OH-terminated amorphous HfO2 (6.7 OH nm⁻²), surface O atom (bonded to H and Hf, and to Al of the adsorbate; level with the adsorbate-free surface's top heavy atom) beside intact adsorbed Al(NMe2)3, surface coverage 0.84 nm⁻²; r²SCAN ΔSCF on r²SCAN+rVV10 geometries (remark: its lab check passed, but had no case like this; one small patch, and a learned potential made the glass; at best metastable, as a reacted form is lower); core-level O 1s binding energy (from the vacuum level of the adsorbate-free surface, calibrated to one measured line) 537.44 eV; core-level O 1s binding-energy shift (relative to the substrate's own line) 3.09 eV; initial-state part of the O 1s shift (relative to the substrate's own line) 1.59 eV; final-state (screening) part of the O 1s shift (relative to the substrate's own line) 1.50 eV
interstitial B inside the layer in free-standing monolayer 1T-PtSe2; HSE06 (remark: a hybrid suits the metal reservoir poorly; not checked against measurements); formation energy when neutral (from α-B) 1.34 eV
amorphous ternary oxide containing indium and zinc in a mole ratio of 2 to 1, 20 O atoms (those within 4 Å of the defect) at an O vacancy with one H 3.8 Å away (charge -1; as H on metal; the missing O was bonded to 3 In and 1 Zn; the metals nearest to the vacant site are Zn at 1.8 Å, In at 1.8 Å, In at 2.2 Å, Zn at 2.9 Å and In at 3.2 Å); r2SCAN (remark: not checked against measurements; a learned potential made the glass; it may ionize in a larger cell; metals trap two of the electrons, and in HSE06 such forms are almost never as stable as charge +1; without the cell's charged background, about 0.2 eV higher per unit of positive charge); mean initial-state O 1s binding-energy shift (relative to the same atoms without the defect) 0.01 eV
fluorinated monoclinic ZrO2(-111), with 18.0 F per nm², reaction Zr* + 4 F* + HNMe2(g) → Zr vacancy + ZrF3(NMe2)(g) + HF(g) at a top Zr atom (originally bonded to 6 F; already out on the surface, 6.4 Å from its lattice site), in a rebuilt form of the surface, 1.33 nm² cell; HSE06-D3(BJ)//r²SCAN+rVV10 (remark: r2SCAN+rVV10 missed its lab check on which materials etch; the surface has many rebuilt forms, and lower ones may exist; the surface is metastable, as it has a lower form); overall reaction energy per atom removed 3.52 eV
Ge(100)-(2×1), with one F on each dimer atom, etch step (*Ge)2(*GeF)GeF + HF(g) → (*Ge)2GeF2 + *GeHF (HF breaking the Ge-Ge dimer bond), 1.28 nm² cell; transition-state theory on HSE06-D3(BJ)//r²SCAN+rVV10 with a ωB97M-V cluster correction (remark: r2SCAN+rVV10 missed its lab check on barriers); log10 of the rate constant of crossing the barrier in s⁻¹ (from the adsorbed state, 25 °C) -10.8; log10 of the rate constant of crossing the barrier in s⁻¹ (from the adsorbed state, 250 °C) -0.7; log10 of the rate constant of crossing the barrier in s⁻¹ (from the adsorbed state, 600 °C) 4.6
Al(CH3)2ClF + RuF4 → Ru(CH3)F4 + Al(CH3)ClF reaction with all species adsorbed on Al/Ru-terminated RuAl(110); r²SCAN+rVV10//rev-vdW-DF2 (remark: this method puts whole depositions too far uphill; an adsorbate has partly split; the energy of spin polarization is rev-vdW-DF2's; the slab's lower magnetic state isn't used); reaction energy (each species adsorbed separately) -0.17 eV
a-In-Sn-Zn-O (In:Sn:Zn = 3:1:2) containing an H_i defect, S5 (145-atom structural model); HSE06 (relaxed in HSE06) (remark: a learned potential made the glass; the activation energy is too high, to judge by measurements on In-Ga-Zn oxides); long-range migration barrier from the deepest site (charge +1) 1.24 eV
amorphous Ga-Zn oxide (Ga:Zn = 1:1), O atom (bonded to 2 Ga and 1 Zn; 3.67 Å from the defect) at an O vacancy (charge +2; the missing O was bonded to 2 Ga and 1 Zn; nearest metals Zn at 2.0 Å, Ga at 2.2 Å, Ga at 2.9 Å, Zn at 3.3 Å and Ga at 3.5 Å); LAK on r²SCAN geometries (remark: such values missed their lab check; a learned potential made the glass); quadrupole coupling C_Q of ¹⁷O -4.59 MHz
Si(100)-(2×1), with one H on each dimer atom, then modified (added HCl: 1.7 per nm²), recoil ejection of H from the surface, kick along the outward normal to the H atom, which has 1 H-Si bond to the surface and lies 0.56 Å below the highest atom, 1.18 nm² cell at 0 K; r²SCAN molecular dynamics (remark: not checked against measurements); outward kinetic energy left to the H once it has escaped (estimated after a recoil of 3.701 eV) 0.09 eV; outward kinetic energy left to the H once it has escaped (estimated after a recoil of 5.207 eV) 1.65 eV
the reaction Si2H6* → SiH3SiH2* + H* on Si-terminated C54-TiSi2(111) precovered with 5.9 I per nm², 1.36 nm² cell; rev-vdW-DF2 (remark: this method missed its lab check on clean surfaces' barriers; the surface itself rearranges; the layer rearranges into a higher form than its reference, and a lower one may exist; the layer has a lower arrangement that the search missed); reverse activation barrier from the separately adsorbed products 0.84 eV
NiSi (Pnma), N-O pair (N off-centre on a vacant Ni site and O off-centre on a vacant Ni site), MnP type structure, 96-site supercell, 2.45 Å apart, on lattice sites 2.65 Å apart, sharing 1 host neighbour, N beside 4 Si, O beside 3 Si; r2SCAN (remark: not checked against measurements; may include binding to the vacancies beside the guests; the interaction reaches far, so further shells and periodic images may matter); binding energy (positive if they attract) 1.788 eV
initially bare 4H-SiC(11-20), after adsorbing 11.2 Cl per nm², 1.07 nm² cell; RPBE//r²SCAN+rVV10 (remark: a rebuilt layer, which a real surface needn't reach; r2SCAN+rVV10 missed its lab check on level shifts); shift of the vacuum level from the unmodified surface (against the potential deep in the slab) 0.11 eV
clean (100) surface of TiN, F atom (bonded to Ti of the surface; one of 3 alike) of reacted ClF3 (split into Cl (on Ti) and 3 × F (on Ti)), surface coverage 0.86 nm⁻²; r²SCAN ΔSCF on r²SCAN+rVV10 geometries (remark: not checked against measurements; other products may be lower); core-level F 1s binding-energy shift (relative to F bonded to Cl in gaseous ClF3, a mean over 3 such atoms, after adding the adsorbate-free surface's work function) -6.53 eV; initial-state part of the F 1s shift (relative to F bonded to Cl in gaseous ClF3, a mean over 3 such atoms, after adding the adsorbate-free surface's work function) -3.87 eV; final-state (screening) part of the F 1s shift (relative to F bonded to Cl in gaseous ClF3, a mean over 3 such atoms, after adding the adsorbate-free surface's work function) -2.66 eV
bare tetragonal SrTiO3(001), SrO-ended, ordered monolayer of the alcohol C18H38O (R-OH → RO* + H*, R = octadecyl, H* on a surface anion), grafting density 4.95 molecules/nm², 3 per simulation cell; BEEF-vdW on rev-vdW-DF2 geometries (remark: not checked against measurements); reaction energy per molecule (from the uncoated surface and the gas, negative if favourable) -2.20 eV
vitreous LaAlO3, one Ne atom, at one cell's bottleneck, in a ring of 2 Al, 2 La and 4 O atoms, centred 1.82 Å from the nearest atom of the undisturbed glass, closest contact Ne to O 2.22 Å, at the transition state; r²SCAN+rVV10 (remark: a learned potential made the glass); Bader charge of Ne -0.07 e; largest displacement of an atom of the glass 0.47 Å; strain energy of the glass 0.62 eV
wurtzite ZnO (P63mc), Ag on Zn's site next to F on O's site, charge +1, spin 1/2, about Cs symmetry, nucleus: Zn with 4 O at 1.96 to 1.98 Å, 3.53 Å from the atom with the most spin; DD-PBE0 on HSE06 geometries (remark: the isotropic part lacks core polarization); isotropic ⁶⁷Zn hyperfine coupling a -4.68 MHz; axial ⁶⁷Zn hyperfine coupling b (A∥ = a + 2b) 0.92 MHz
amorphous ternary oxide containing indium and gallium in a mole ratio of 1 to 2, Ga atom (bonded to 4 O; 3.91 Å from the defect) at an O vacancy holding one H (charge +1; as H on metal; the missing O was bonded to 1 In and 2 Ga; nearest metals Ga at 1.9 Å, In at 2.2 Å, Ga at 2.3 Å, Ga at 3.1 Å and Ga at 3.7 Å); LAK on r²SCAN geometries (remark: such values missed their lab check; a learned potential made the glass); quadrupole coupling C_Q of ⁷¹Ga 10.2 MHz
Si0.5Ge0.5(100)-(2×1) slab whose dimer atoms each carry one Cl, surface Ge atom (bonded to 3 Si, and to C of the adsorbate; 1.9 Å below the adsorbate-free surface's top heavy atom) beside reacted GaEt3 (split into C4H10ClGa (with Cl from the slab, on Cl) and C2H5 (on Ge)), surface coverage 0.82 nm⁻²; PBEsol ΔSCF on r²SCAN+rVV10 geometries (remark: its lab check passed, but had no case like this; one random arrangement of the alloy; a 3p hole stands in for the 3d one; other products may be lower); core-level Ge 3d5/2 binding energy (from the vacuum level of the adsorbate-free surface, calibrated to one measured line) 34.98 eV; core-level Ge 3d5/2 binding-energy shift (relative to the substrate's own line) 0.02 eV
cubic Y2O3 (#206), Zr–F defect pair (Zr_Y–F_O), charge +1, spin 1/2, on the Y site with 6 O at a mean 2.28 Å, about C1 symmetry, nucleus: O with 1 Zr at 2.25 Å and 3 Y at 2.29 to 2.34 Å, 2.25 Å from the atom with the most spin; r²SCAN on HSE06 geometries (remark: in a test radical the isotropic part was over 25% off the all-electron value); isotropic ¹⁷O hyperfine coupling a -10.3 MHz; axial ¹⁷O hyperfine coupling b (A∥ = a + 2b) -1.98 MHz
the gas-phase dissociative ionization e⁻ + LaCp2(SH) → LaCp2⁺ + SH + 2 e⁻; B2GP-PLYP-D3(BJ)//ωB97X-D3(BJ) (remark: not checked against measurements); thermochemical threshold energy at 0 K 8.71 eV
Ti3SiC2 (#194), Ta incorporated on the Ti sublattice (Ta_Ti), energetically preferred site among the inequivalent ones; r2SCAN; Bader charge of Ta 1.96 e; magnetic moment of Ta 0 μB; relaxation volume 1.7 Å³; shortest Ta-C distance 2.20 Å
antipolar orthorhombic (Pbca) HfO2 doped with 6.25 cat.% Y, charge-compensated by oxygen vacancies on 1.56% of the O sites, epitaxial constraint: polar phase (111), biaxial strain +2%, orientation of lowest energy for this phase, 1 SQS, Hf30Y2O63; r²SCAN+rVV10; mean Bader charge of Y 2.26 e; mean Bader charge of Hf 2.73 e; mean Bader charge of O -1.37 e
SiH3SiH2 on the (10-15) face of ruthenium precovered by N,N′-dimethylacetamidinate at 2.4 per nm², 1.69 nm² cell, Me-amd: N,N'-dimethylacetamidinate; rev-vdW-DF2 (remark: this method missed its lab check on clean surfaces; an adsorbate has partly split; an adsorbed state may be short-lived; the clean surface was searched harder than the layer; the clean surface's cell may differ in width); change in adsorption energy from the clean surface (positive if weaker) 0.26 eV
amorphous ternary oxide containing indium and gallium in a mole ratio of 1 to 1, In atom (bonded to 6 O; to 5 O without the defect; 2.61 Å from the defect) at interstitial H (charge -1; as a hydroxyl; nearest metals Ga at 2.6 Å, In at 2.6 Å, In at 2.6 Å, Ga at 3.1 Å and In at 3.2 Å); LAK on r²SCAN geometries (remark: such values missed their lab check, which had only other elements; a learned potential made the glass; it may ionize in a larger cell; metals trap two of the electrons, and in HSE06 such forms are almost never as stable as charge +1; includes a lasting rearrangement of the glass); quadrupole coupling C_Q of ¹¹⁵In 187 MHz